[PBEsol] Ta2Nb2WB5 [R-3m]: cell volume per atom = 11.7 Å3/atom
[PBE] NbAl2 [I4/mmm], at 9 GPa: cell volume per atom = 15.4 Å3/atom